Computed values

PtAgCuNi (Pmmm) | r²SCAN (remark: doubtful: the average over energy may be far from the value at the Fermi level itself, and can even change the other way) | density of states within about 0.2 eV of the Fermi level 0.578 states/eV per atom
FeSbS4 (P-6m2) | PBE+D3(BJ) | density of states within about 0.2 eV of the Fermi level 0.524 states/eV per atom | spin polarisation near the Fermi level -36.94 % | largest spin moment on one atom 1.775 μB